Computed values

HSE06 run on CsRb3Cd2Sn2 (Pm), neutral Cs-on-Rb antisite (site 1 of 3), 32-atom cell, from the pure elements (remark: doubtful: it includes the strain energy of another functional's geometry) finished: defect formation energy = 0.02 eV
GAM run on Co2ScC (P6_222), neutral V_{Co} center, 36-atom cell, chemical potentials of the pure elements (remark: doubtful: it includes the strain energy of another functional's geometry) finished: defect formation energy = 1.45 eV
r2SCAN+SOC run on Y8GeAs3Te3 (R-3m), neutral C_{i} center, 30-atom cell, chemical potentials of the pure elements (remark: doubtful: it includes the strain energy of another functional's geometry) finished: defect formation energy = -0.52 eV
MACE-MPA-0 (machine-learned potential) run on KNaLi2S2 (P4mm), neutral Li vacancy, 24-atom cell, from the pure elements finished: defect formation energy = 2.45 eV
PBEsol run on Ru6NbTa2Ti3 (I4mm), neutral V_{Ti} center (site 3 of 3), 24-atom cell, chemical potentials of the pure elements finished: defect formation energy = 2.06 eV
PET-MAD-S 1.6 (machine-learned potential) run on Mo6NbTi (Amm2), neutral Ti_{Mo} center (site 4 of 4), 32-atom cell, chemical potentials of the pure elements finished: defect formation energy = -0.31 eV
optB86b-vdW run on Pb8S4Se3Te (P-1), neutral V_{Se} center (site 2 of 2), 32-atom cell, chemical potentials of the pure elements (remark: doubtful: it includes the strain energy of another functional's geometry) finished: defect formation energy = 2.47 eV
r2SCAN run on Al2Co2Ti (I4/mmm), neutral V_{Al} center, 25-atom cell, chemical potentials of the pure elements finished: defect formation energy = 2.84 eV
rVV10 run on Ga2In2SeTe3 (P3m1), neutral V_{Se} center, 32-atom cell, chemical potentials of the pure elements finished: defect formation energy = 2.19 eV
r2SCAN+SOC run on Ba4GeP (P4/mmm), neutral Ge vacancy, 24-atom cell, from the pure elements (remark: doubtful: it includes the strain energy of another functional's geometry) finished: defect formation energy = 2.47 eV
SevenNet-l3i5 (machine-learned potential) run on MgZn5O6 (P2), neutral Zn vacancy (site 3 of 3), 24-atom cell, from the pure elements finished: defect formation energy = 5.47 eV
BLYP run on BaRh2B2 (I4/mmm), neutral B interstitial, 25-atom cell, from the pure elements (remark: doubtful: it includes the strain energy of another functional's geometry) finished: defect formation energy = 0.82 eV